La5Sb38As5 (#123), no spin by r2SCAN+rVV10 -> density 6.73 g/cm³, cohesive energy 3.30 eV/atom, states at Fermi level 0.39 per eV per atom
Na2CuAsS4 (Pc) by r2SCAN, static, by perturbation theory -> powder-averaged static d 59.17 pm/V, largest static d for like polarisations 101.04 pm/V
(001) Sn17Te7S24Cl20 surface (#1) by r2SCAN+rVV10 -> surface energy 0.1 J/m²
Ti3V5Al intermetallic (#44) by DFT (r2SCAN) -> calculated band gap 0.0 eV
iron gallium aluminum nitride Fe2Ga2AlN5 (#119), temperature: 300 by DFT (r2SCAN) -> share of the heat-carrying phonons' scattering that is by four-phonon collisions at 300 K by the Boltzmann equation in r2SCAN 5.6 %, free path beyond which half of the heat is carried at 300 K by the Boltzmann equation in r2SCAN 252.4 nm
CdZnGa3As3S2 (#36) by hybrid DFT (HSE06) -> calculated band gap 1.4 eV
(100) Cs2CdGeTe4 surface (#121) by r2SCAN+rVV10 -> surface energy 0.3 J/m²
TaNbFeOsSb2 (Pmm2) by DFT (r2SCAN) -> bulk modulus 190 GPa
Au2In3Ga (P-4m2) by DFT (r2SCAN) -> energy of formation -0.3 eV per atom
rubidium lutetium oxide RbLuO2 (#166), temperature: 300 by Boltzmann equation in PET-MAD, on a structure that the potential relaxed and DFT didn't -> share of the lattice thermal conductivity that is tunnelling between modes at 300 K by the Boltzmann equation in a learned potential 1.54 %, share of the heat-carrying phonons' scattering that is by four-phonon collisions at 300 K by the Boltzmann equation in a learned potential 13.0 %, free path beyond which half of the heat is carried at 300 K by the Boltzmann equation in a learned potential 23.8 nm, lattice thermal conductivity along a at 300 K by the Boltzmann equation in a learned potential 11.19 W/(m K), lattice thermal conductivity along b at 300 K by the Boltzmann equation in a learned potential 11.19 W/(m K), lattice thermal conductivity along c at 300 K by the Boltzmann equation in a learned potential 5.70 W/(m K)
NaGeTe2 (P2/c), temperature: 600, bands: hse06, doping: 21 by Boltzmann transport at a constant relaxation time (r2SCAN's bands fitted to HSE06's, with spin-orbit coupling) -> Seebeck coefficient with 10²¹ electrons per cm³ at 600 K from the bands alone -71 μV/K, conductivity mass with 10²¹ electrons per cm³ at 600 K 0.93 mₑ, complexity factor with 10²¹ electrons per cm³ at 600 K 1.5, peak power factor with electrons at 600 K for 10 fs 20.1 μW/(cm K²), peak power factor with electrons at 600 K for 10 fs along the best axis 42.8 μW/(cm K²), ratio of the best axis's peak power factor with electrons at 600 K to the worst axis's at that doping 6.9
YCuS2 (P3m1) by DFT (r2SCAN) -> density 4.44 g/cm³, energy above competing phases 5 meV/atom, cohesive energy 5.08 eV/atom